## Fe4AlGe2Si4 (I4/mmm), no spin
DFT (r2SCAN) results
volumetric mass density: 5.78 g/cm³
crystal binding energy relative to isolated atoms: 4.54 eV/atom
D(EF): 0.359 per eV per atom

## 2M-WS2, spin-unpolarized
r2SCAN+rVV10 results
volumetric mass density: 7.49 g/cm³
crystal binding energy relative to isolated atoms: 5.59 eV/atom
D(EF): 0.318 per eV per atom
measured: WS2 (P63/mmc): cohesive energy 5.78 eV per atom; WS2 (phase not stated): density 7.5 g/cm³ (hexagonal)

## Pd2C (No. 166)
DFT (r2SCAN) results
volumetric mass density: 10.45 g/cm³
energy above the lowest-energy combination of other phases: 241 meV per atom
crystal binding energy relative to isolated atoms: 5.03 eV/atom
D(EF): 0.85 per eV per atom

## CuIn2WO4 (No. 1)
DFT (r2SCAN) results
volumetric mass density: 8.34 g/cm³
energy above the lowest-energy combination of other phases: 101 meV per atom
crystal binding energy relative to isolated atoms: 4.98 eV/atom
D(EF): 0.24 per eV per atom

## NbRuS4 (No. 6)
r2SCAN+rVV10 results
volumetric mass density: 4.70 g/cm³
energy above the lowest-energy combination of other phases: 102 meV per atom
crystal binding energy relative to isolated atoms: 5.18 eV/atom

## FeIn2Se3S (Pc)
r2SCAN+rVV10 results
volumetric mass density: 5.29 g/cm³
energy above the lowest-energy combination of other phases: 82 meV per atom
crystal binding energy relative to isolated atoms: 3.61 eV/atom
D(EF): 0.10 per eV per atom

## GeAs2Se5 (C2)
r2SCAN+rVV10 results
volumetric mass density: 4.87 g/cm³
energy above the lowest-energy combination of other phases: 26 meV per atom
crystal binding energy relative to isolated atoms: 3.13 eV/atom

## CuGe2Sb3 (Imm2), no spin
r2SCAN+rVV10 results
volumetric mass density: 5.81 g/cm³
crystal binding energy relative to isolated atoms: 3.34 eV/atom
D(EF): 0.112 per eV per atom

## Ga7C (No. 194)
DFT (r2SCAN) results
volumetric mass density: 5.97 g/cm³
energy above the lowest-energy combination of other phases: 277 meV per atom
crystal binding energy relative to isolated atoms: 3.16 eV/atom
D(EF): 0.29 per eV per atom

## Ta5C3 (R-3m)
DFT (r2SCAN) results
volumetric mass density: 14.86 g/cm³
energy above the lowest-energy combination of other phases: 2 meV per atom
crystal binding energy relative to isolated atoms: 8.53 eV/atom
D(EF): 0.25 per eV per atom

## Cr2O3 (No. 167)
r2SCAN+U results
volumetric mass density: 5.20 g/cm³
energy above the lowest-energy combination of other phases: -156 meV per atom
measured: density 5.21 g/cm³ (eskolaite, 298 K)

## Cr2Ti3SiO10 (No. 5)
r2SCAN+U results
volumetric mass density: 3.82 g/cm³
energy above the lowest-energy combination of other phases: 70 meV per atom

## L10 NiCu (No. 123)
DFT (r2SCAN) results
volumetric mass density: 9.32 g/cm³
energy above the lowest-energy combination of other phases: 80 meV per atom
crystal binding energy relative to isolated atoms: 4.19 eV/atom
D(EF): 0.92 per eV per atom

## SrTiCu (No. 129)
DFT (r2SCAN) results
volumetric mass density: 4.21 g/cm³
energy above the lowest-energy combination of other phases: 249 meV per atom
crystal binding energy relative to isolated atoms: 3.30 eV/atom
D(EF): 0.75 per eV per atom

## gray As (R-3m)
r2SCAN+rVV10 results
volumetric mass density: 5.67 g/cm³
energy above the lowest-energy combination of other phases: 0 meV per atom
crystal binding energy relative to isolated atoms: 3.06 eV/atom
D(EF): 0.09 per eV per atom
measured: density 5.78 g/cm³ (gray, 298 K), cohesive energy 3 eV per atom

## Be3N2 (No. 167)
DFT (r2SCAN) results
volumetric mass density: 2.76 g/cm³
crystal binding energy relative to isolated atoms: 5.18 eV/atom
measured: Be3N2 (cubic, Ia-3): density 2.71 g/cm³

## In2TaO5 (No. 15)
DFT (r2SCAN) results
volumetric mass density: 7.69 g/cm³
energy above the lowest-energy combination of other phases: 32 meV per atom
crystal binding energy relative to isolated atoms: 5.70 eV/atom

## Cu2NbO3 (No. 29)
DFT (r2SCAN) results
volumetric mass density: 6.39 g/cm³
energy above the lowest-energy combination of other phases: 36 meV per atom
crystal binding energy relative to isolated atoms: 5.57 eV/atom
D(EF): 0.15 per eV per atom

## MnFeAl2 (No. 119)
DFT (r2SCAN) results
volumetric mass density: 5.14 g/cm³
energy above the lowest-energy combination of other phases: 31 meV per atom
crystal binding energy relative to isolated atoms: 4.03 eV/atom
D(EF): 0.53 per eV per atom

## Fe2O3 (No. 51)
r2SCAN+U results
volumetric mass density: 4.76 g/cm³
energy above the lowest-energy combination of other phases: 80 meV per atom
measured: Fe2O3 (R-3c): density 5.25 g/cm³ (288 to 293 K)

## SnGe2Sb (No. 12)
r2SCAN+rVV10 results
volumetric mass density: 6.16 g/cm³
energy above the lowest-energy combination of other phases: 58 meV per atom
crystal binding energy relative to isolated atoms: 3.55 eV/atom
D(EF): 0.22 per eV per atom

## ilmenite-type TiSnO3 (R-3)
DFT (r2SCAN) results
volumetric mass density: 4.43 g/cm³
energy above the lowest-energy combination of other phases: 11 meV per atom
crystal binding energy relative to isolated atoms: 5.84 eV/atom

## ScW (No. 227)
DFT (r2SCAN) results
volumetric mass density: 10.45 g/cm³
energy above the lowest-energy combination of other phases: 258 meV per atom
crystal binding energy relative to isolated atoms: 5.74 eV/atom
D(EF): 1.60 per eV per atom

## Ag3ScO3 (No. 2)
DFT (r2SCAN) results
volumetric mass density: 7.01 g/cm³
crystal binding energy relative to isolated atoms: 4.44 eV/atom